Calculated properties

formula; symmetry; system; functional; mean outward shift of the defect site's first shell of neighbours [Å]; largest shift of a host atom [Å]
ordered Sc0.75In0.25N; R-3m; neutral N vacancy (next to 6 Sc), 32-atom cell; PBEsol; 0.070; 0.071